DFT results

Mg3ZnS4 in I-42m; r²SCAN; conduction-band density of states effective mass 0.27 mₑ; m*_DOS,h 4.35 mₑ; minimum energy separation to the next conduction band for states near the CBM 0.34 eV; smallest principal value of the conduction-band effective mass tensor 0.27 mₑ; electron effective mass in the heaviest direction 0.28 mₑ; abs(E_c↑ − E_c↓) 0.00 eV
Cu2CdSiSe4 in Pmn21; r2SCAN+rVV10; conduction-band density of states effective mass 0.12 mₑ; m*_DOS,h 1.02 mₑ; minimum energy separation to the next conduction band for states near the CBM 0.69 eV; smallest principal value of the conduction-band effective mass tensor 0.12 mₑ; electron effective mass in the heaviest direction 0.14 mₑ; abs(E_c↑ − E_c↓) 0.00 eV
SrZnO2 in Pnma, #62; r2SCAN+rVV10, without spin-orbit coupling, at 300 K; conduction-band density of states effective mass 0.34 mₑ; m*_DOS,h 6.97 mₑ
ZnZrNb2O8 in P2; r2SCAN+rVV10; conduction-band density of states effective mass 4.81 mₑ; m*_DOS,h 5.41 mₑ; minimum energy separation to the next conduction band for states near the CBM 0.09 eV; smallest principal value of the conduction-band effective mass tensor 1.79 mₑ; electron effective mass in the heaviest direction 5.38 mₑ; abs(E_c↑ − E_c↓) 0.00 eV